Simulation summary

indium zinc oxide (amorphous, 5 In per 1 Zn), In atom (bonded to 5 O; 2.70 Å from the defect) at an O vacancy with one H 2.3 Å away (charge -1; as H on metal; the missing O was bonded to 1 In and 2 Zn; the metals nearest to the vacant site are Zn at 1.5 Å, Zn at 1.6 Å, In at 1.8 Å, In at 3.0 Å and In at 3.7 Å)
functional: r²SCAN
remark: such values missed their lab check, which had only other elements; a learned potential made the glass; it may ionize in a larger cell; metals trap two of the electrons, and in HSE06 such forms are almost never as stable as charge +1
quadrupole coupling C_Q of ¹¹⁵In: 226 MHz
field-gradient asymmetry η: 0.23

vapor-phase ligand metathesis of VCl4 with SiH2Cl2 giving VHCl3 and SiHCl3
functional: r2SCAN-D4//ωB97X-D3(BJ)
remark: not checked against measurements
reaction enthalpy at 298 K: 53.0 kJ/mol

amorphous mixed oxide of indium, gallium and zinc in the atomic proportions 1:3:2, Ga atom (bonded to 5 O; 2.02 Å from the defect) at an O vacancy (charge +2; the missing O was bonded to 2 Ga and 1 Zn; nearest metals Ga at 2.0 Å, Zn at 2.2 Å, Ga at 2.2 Å, Ga at 2.9 Å and Ga at 2.9 Å)
functional: r²SCAN
remark: such values missed their lab check; a learned potential made the glass
quadrupole coupling C_Q of ⁷¹Ga: -15.7 MHz
field-gradient asymmetry η: 0.75

gallium zinc oxide (amorphous, 2 Ga per 1 Zn), O atom (neighbours Ga at 1.87 Å (which has 4 O), Ga at 1.90 Å (5 O), Ga at 1.91 Å (3 O); 4.31 Å from the defect) at an O vacancy holding one H (charge 0; as H on metal; the missing O was bonded to 2 Ga and 2 Zn; nearest metals Zn at 1.9 Å, Ga at 2.0 Å, Zn at 2.4 Å, Ga at 2.4 Å and Zn at 3.4 Å)
functional: r²SCAN
remark: a learned potential made the glass; it may ionize in a larger cell; this form is never the stable one in HSE06
net s spin on the atom (in its PAW sphere): 0.014 electrons
net p spin on the atom (in its PAW sphere): 0.069 electrons

indium gallium oxide (amorphous, 1 In per 1 Ga), 36 Ga atoms, defect-free, melt-quenched sample 8
functional: r²SCAN
remark: such values missed their lab check; a learned potential made the glass
mean size of the quadrupole coupling C_Q of ⁷¹Ga (over all): 17.1 MHz
mean size of the quadrupole coupling C_Q of ⁷¹Ga (over the 20 bonded to 4 O): 17.1 MHz
mean size of the quadrupole coupling C_Q of ⁷¹Ga (over the 16 bonded to 5 O): 17.0 MHz

indium gallium oxide (amorphous, 3 In per 1 Ga), In atom (bonded to 5 O; to 6 O without the defect; 2.63 Å from the defect) at an O vacancy (charge +2; the missing O was bonded to 3 In; nearest metals In at 2.4 Å, In at 2.6 Å, In at 2.8 Å, In at 2.8 Å and Ga at 2.9 Å)
functional: LAK on r2SCAN geometries
remark: such values missed their lab check, which had only other elements; a learned potential made the glass
quadrupole coupling C_Q of ¹¹⁵In: 237 MHz

indium zinc oxide (amorphous, 2 In per 1 Zn), O atom (neighbours Zn at 1.99 Å (which has 4 O), In at 2.10 Å (5 O), In at 2.15 Å (5 O)), defect-free, melt-quenched sample 1, broadened by 1 eV, energy scale aligned to the experimental peak of ZnO
functional: r2SCAN with a full core hole
remark: such values missed their lab check; a learned potential made the glass
onset of the O K-edge absorption (where the cross-section reaches 0.25 Mb): 530.95 eV
centroid of the O K-edge absorption (over 528 to 548 eV): 538.25 eV
peak energy of the O K-edge absorption (1st of 4 peaks): 532.6 eV
peak energy of the O K-edge absorption (2nd of 4 peaks): 535.9 eV
peak energy of the O K-edge absorption (3rd of 4 peaks): 539.5 eV
peak energy of the O K-edge absorption (4th of 4 peaks): 546.6 eV

clean monoclinic ZrO2(-111) surface, C atom (bonded to 3 H and N; C-N 1.43 Å) of intact adsorbed Ta(NMe2)5, surface coverage 0.75 nm⁻²
functional: r2SCAN+rVV10
remark: partly dissociated, with a bond stretched by over 18%
shortest bond length C-H: 1.09 Å
longest bond length C-H: 1.10 Å
height above the adsorbate-free surface's top heavy atom: 1.6 Å

reaction Hf(CH3NCH2)(N(CH3)2)3* → Hf(N(CH3)2)3* + CH3NCH2* on Si-terminated HfSi(210) (axes b < c < a)
functional: rev-vdW-DF2
remark: this method missed its lab check
activation barrier from the adsorbed reactant: 0.77 eV

W_Cu substitutional defect at the (112) symmetric [1-10]-tilt grain boundary in θ-CuAl2, solute concentration at the boundary of 1 atom/0.83 nm²
functional: RPBE
remark: not checked against measurements
segregation energy from a substitutional site in bulk CuAl2 (negative if bound) (most stable site): -0.71 eV

O-modified Al(110) (1.1 O nm⁻² added to the bare surface), recoil ejection of Al from the surface, outward kick perpendicular to the surface on the Al atom (6 Al-Al plus 1 Al-O surface bonds, 0.43 Å below the top atom), 0.90 nm² supercell at 0 K
functional: r2SCAN molecular dynamics
remark: this method missed its lab check on differences between elements' cohesive energies
threshold recoil energy: 5.37 eV
ratio of the threshold recoil energy to the frozen-atom removal energy: 1.16

amorphous In-Ga-Zn oxide (In:Ga:Zn = 2:1:3), O atom (of a hydroxyl; neighbours Zn at 2.03 Å (which has 3 O), Zn at 2.10 Å (3 O), Zn at 2.10 Å (4 O); H at 1.010 Å; 1.01 Å from the defect) at interstitial H (charge -1; as a hydroxyl; nearest metals Zn at 2.5 Å, Ga at 2.7 Å, Zn at 2.7 Å, In at 2.9 Å and In at 2.9 Å)
functional: r²SCAN
remark: such values missed their lab check; a learned potential made the glass; it may ionize in a larger cell; metals trap two of the electrons, and in HSE06 such forms are almost never as stable as charge +1; includes a lasting rearrangement of the glass
quadrupole coupling C_Q of ¹⁷O: -4.60 MHz
field-gradient asymmetry η: 0.36

near-interface oxygen vacancy in a-SiO2/a-InGaZnO4, z = 5.6 Å into amorphous SiO2, with z = 0 at interface 2
functional: HISS
remark: one site in one model; one charge is only metastable; the same calculation in HSE06 missed its lab check
transition level above valence band of amorphous InGaZnO4 (+2/+1): 4.75 eV

TaN/o-Hf0.5Zr0.5O2/TaN stack in short circuit ((001)-oriented Pca2_1 film, Ta-terminated (111) electrodes), 8 cation planes thick, ordered alloy, rock-salt TaN strained to fit the film, abrupt single-domain model, polarization counted from cubic fluorite, with 1 O removed for each outermost cation at its top interface, at the top electrode
functional: TASK on r2SCAN+rVV10 geometries
remark: the same calculation in r2SCAN+rVV10 missed its lab check; an electrode reconstructed; includes any change in the interface's bonding
change in the electron barrier on polarization switching (pointing away from the electrode minus toward it): 1.26 eV

alpha-phase Al2O3 with a clean exposed (1-102) plane, ordered monolayer of the alcohol C8H18O (R-OH → RO* + H*, R = octyl, H* on a surface anion), 4.11 molecules per square nanometre, with 1 in the computational cell
functional: rev-vdW-DF2
remark: this kind of calculation missed its lab check; such tilts were far too large
tilt of the tails from the surface normal: 46 degrees

thermal ALD of MoSi2 on Mo/Si-terminated tetragonal MoSi2(110) from MoCl5, then SiHCl3, then H2, doses: 10 Pa for 2 s then 100 Pa for 10 s then 100 Pa for 10 s, with 5 s purges
functional: a mean-field microkinetic model on optB88-vdW//rev-vdW-DF2 (worse than guessing on published processes)
remark: this model missed its lab check; some by-products' volatility is assumed; no growth of MoSi2; that may be false, as this functional puts deposition too far uphill; the amount may depend on the film's assumed reach
net Mo growth per cycle (100 °C): 0.00 atoms/nm²
net Si growth per cycle (100 °C): 0.00 atoms/nm²
net Mo growth per cycle (200 °C): 0.00 atoms/nm²
net Si growth per cycle (200 °C): 0.00 atoms/nm²

amorphous In-Ga oxide (In:Ga = 1:2), In atom (with a share of the trapped electrons; neighbours O at 2.12, 2.15, 2.22 and 2.25 Å; nearest metal Ga at 2.64 Å; 3.7 Å from the defect) at interstitial H (charge -1; as a hydroxyl; nearest metals Ga at 2.4 Å, Ga at 2.5 Å, Ga at 2.8 Å, In at 2.9 Å and In at 3.2 Å)
functional: r²SCAN
remark: such values missed their lab check, which had only other elements; a learned potential made the glass; metals trap two of the electrons, and in HSE06 such forms are almost never as stable as charge +1; includes a lasting rearrangement of the glass
quadrupole coupling C_Q of ¹¹⁵In: -254 MHz
field-gradient asymmetry η: 0.15

cubic Ni3Si (space group #221), niobium interstitial defect (Nb_i)
functional: PBEsol on r2SCAN geometries
remark: not checked against measurements; a lower, disordered structure isn't counted; it pushes an atom of Ni off its site
solution energy (against bulk Nb): 4.24 eV

monoclinic HfO2, phosphorus at the oxygen position (PO), threefold-coordinated O site, charge state +1, P relaxed off-site into an interstitial–vacancy-like configuration
functional: HSE06
distance from P to O (the nearest O among the neighbors of P and of its starting site): 1.76 Å
stretching force constant between P and O (the nearest O among the neighbors of P and of its starting site): 12.3 eV/Å²
distance from P to Hf (the nearest Hf among the neighbors of P and of its starting site): 2.46 Å
stretching force constant between P and Hf (the nearest Hf among the neighbors of P and of its starting site): 10.3 eV/Å²
distance from P to Hf (the 2nd nearest Hf among the neighbors of P and of its starting site): 2.48 Å
stretching force constant between P and Hf (the 2nd nearest Hf among the neighbors of P and of its starting site): 10.1 eV/Å²

reaction AlCl* → Al* + Cl* on Al/Rh-terminated RhAl(110) precovered with 4.9 AlCl per nm², surface cell area 1.01 nm²
functional: optB88-vdW//rev-vdW-DF2
remark: this method puts whole depositions too far uphill; an adsorbed state may be short-lived
reaction energy (each species adsorbed separately): 1.38 eV

short-circuited Ir(111)/Hf0.5Zr0.5O2(111)/Ir(111) capacitor with the film in the ferroelectric Pca2_1 phase, 6 cation planes thick, ordered alloy, fcc Ir strained to fit the film, abrupt single-domain model, polarization counted from cubic fluorite, with 1 O added for each outermost cation at its top interface, at the top electrode
functional: r2SCAN+rVV10
remark: this method missed its lab check; includes any change in the interface's bonding
change in the electron barrier on polarization switching (pointing away from the electrode minus toward it): 0.13 eV
effective screening length: 0.019 Å

reaction Ti(N(CH3)2)3(Cp)* → Ti(N(CH3)2)3* + (Cp)* on Si-terminated C54-TiSi2(111) precovered with 8.8 Cl per nm², surface cell area 1.82 nm²
functional: harmonic transition-state theory on optB88-vdW//rev-vdW-DF2
remark: the same calculation in rev-vdW-DF2 missed its lab check on clean surfaces' barriers; the surface itself rearranges; counts from the reactant's rearranged layer; may include a further rebuilding of the surface; a lower path may have been missed; may be too fast, as any rise to the separated fragments isn't counted
log10 of the reaction probability per collision from the gas (300 °C, if the layer doesn't block it): -10.4

amorphous HfO2 on amorphous InGa3Zn2O8, O atom (bonded to 1 H at 0.97 Å, 1 Ga at 1.95 Å, 1 Hf at 2.25 Å and 1 In at 2.29 Å; bonded to the added H; 2.0 Å into the amorphous InGa3Zn2O8 from the interface) at a Ga vacancy with added 3 H (charge 0; 2.5 Å into the amorphous InGa3Zn2O8 from the interface) in a stack
functional: HSE06
remark: one small model of the interface
intrinsic-atomic-orbital (IAO) charge of O (ground state): -0.72 e

Ca/Hf co-substituted wurtzite GaN with cation-site fractions of 16.7% Ca and 16.7% Hf, (0001) film, +2% biaxial strain, one Ga32Ca8Hf8N48 SQS, lowest-barrier unconstrained switching path found, 48 f.u.
functional: HSE06 on r2SCAN+rVV10 geometries
calculated band gap (at the transition state): 2.46 eV